## GeSb2Te4, sheet
rSCAN results
remark: doubtful
E_vac − E_VBM: 4.76 eV

## HfPtS2Se2, nanosheet
PBE results
E_vac − E_VBM: 5.42 eV

## ordered Hf0.4Zr0.6S2, nanosheet
PBE results
E_vac − E_VBM: 6.44 eV

## SbScTe3, nanosheet
rev-vdW-DF2 results
E_vac − E_VBM: 5.26 eV

## gallium(II) sulfide, nanosheet, same cell size and shape as GaSe
PBEsol results
E_vac − E_VBM: 6.04 eV

## GeSSe, sheet, on the lattice of HfSSe
WC results
remark: doubtful
E_vac − E_VBM: 6.50 eV

## ordered As2S1.5Se1.5, nanosheet, same cell size and shape as Sb4S3Se3
PBE results
remark: doubtful
E_vac − E_VBM: 5.70 eV

## BiMnSbTe4, nanosheet
HSE06 results
E_vac − E_VBM: 4.88 eV